DFT results

With r²SCAN on HSE06 geometries, we obtain for La at the Zr position next to H at an interstitial site ($\mathrm{La_{Zr}}$–$\mathrm{H_{i}}$) in monoclinic zirconium oxide (charge +1, spin 1/2, about C1 symmetry, nucleus: Zr with 7 O at 2.03 to 2.45 Å, 2.06 Å from the atom with the most spin) (remark: a lower, rearranged state exists) a C$_Q$(⁹¹Zr) of 29.5 MHz and a site spin magnetisation (Voronoi-cell integration) of -0.014 electrons.